Computed values

Within r²SCAN+rVV10 on rev-vdW-DF2 geometries, an ordered monolayer of the sulfonic acid C12H26O3S (R-SO3H → RSO3* + ½ H2, R = dodecyl) on adsorbate-free Cu(111) surface (Γ = 5.21 molecules nm⁻², 2/cell) (remark: not checked against measurements) is found to have a reaction energy per molecule (from the uncoated surface and the gas, negative if favourable) of -2.19 eV and a work function of the uncoated surface of 4.95 eV.
Within HSE06 on r²SCAN geometries, an In atom (bonded to 6 O; 3.38 Å from the defect) at interstitial H (charge -1; as H on metal; nearest metals In at 1.8 Å, Zn at 1.9 Å, Zn at 1.9 Å, Zn at 2.3 Å and Ga at 3.2 Å) in amorphous 2:1:1 indium-gallium-zinc oxide (remark: such values missed their lab check, which had only other elements; a learned potential made the glass; usually not the lowest form at this charge) is found to have a quadrupole coupling C_Q of ¹¹⁵In of -111 MHz.
Within rev-vdW-DF2, adsorbed CHCHCCCH on Ni/Si-terminated NiSi(111) is found to have a net Bader charge on the adsorbate of -3.16 e, a work function change on adsorption (one adsorbate per 1.16 nm²) of -0.43 eV and a highest harmonic wavenumber of the adsorbate of 3046 cm-1.
An O atom (bonded to 2 In and 1 Ga at 1.85 to 2.13 Å) in amorphous InGaZnO₄ generated with a cooling rate of 3 K/ps (defect-free quenched configuration #8) was studied in r²SCAN with semicore states (remark: such values missed their lab check; a learned potential made the glass), where its quadrupole coupling C_Q of ¹⁷O equals 3.18 MHz.
The reaction O-H* + BuCN → O-(BuCN·H)* (BuCN = pentanenitrile) on amorphous HfO2 with 6.7 OH per nm² (1.19 nm² cell, gas at 10 Pa) was studied in transition-state theory on ωB97M-V//r²SCAN+rVV10 (remark: r2SCAN+rVV10 missed its lab check on sticking probabilities; one patch of a glass that a learned potential made; the product can fall back, so it assumes a further step that takes 1 s), where its log10 of the net rate per site in s⁻¹, ignoring competing reactions (150 °C) equals -8.0, its log10 of the net rate per site in s⁻¹, ignoring competing reactions (250 °C) equals -6.8, its log10 of the net rate per site in s⁻¹, ignoring competing reactions (350 °C) equals -7.1 and its log10 of the net rate per site in s⁻¹, ignoring competing reactions (450 °C) equals -8.3.
An O atom (bonded to 2 In, 1 Ga and 1 Zn; 2.55 Å from the defect) at an O vacancy holding one H (charge +1; as H on metal; the missing O was bonded to 3 In and 1 Ga; nearest metals In at 1.9 Å, In at 2.5 Å, In at 2.6 Å, Ga at 2.7 Å and Zn at 3.0 Å) in amorphous 1:2:1 indium-gallium-zinc oxide was studied in r²SCAN (remark: not checked against measurements; a learned potential made the glass; includes a lasting rearrangement of the glass; without the cell's charged background, about 0.2 eV higher per unit of positive charge; with the core hole its sign may differ), where its initial-state O 1s binding-energy shift (relative to its element's mean in the defect-free film) equals 0.64 eV and its initial-state O 1s binding-energy shift (relative to the same atom without the defect) equals 0.06 eV.
Within rev-vdW-DF2, the reaction Ru(acac)2(CO)2* → Ru(acac)(CO)2* + acac* on Ru(0001) precovered with 5.7 NH per nm² (1.59 nm² cell, acac: acetylacetonate) (remark: this method missed its lab check on clean surfaces' barriers; DFT didn't follow the whole path) is found to have an activation barrier from the adsorbed reactant of 0.76 eV.
The etch step *ZrF5 + HF(g) → *ZrF5-F + H (on 1 O) (HF splitting its H-F bond) on fluorinated monoclinic ZrO2(-111), with 18.0 F per nm² (periodic slab with a lateral area of 1.33 nm²) was studied in HSE06-D3(BJ)//r²SCAN+rVV10 (remark: not checked against measurements; the surface is metastable, as it has a lower form), where its adsorption energy before reaction (negative if bound) equals -0.67 eV.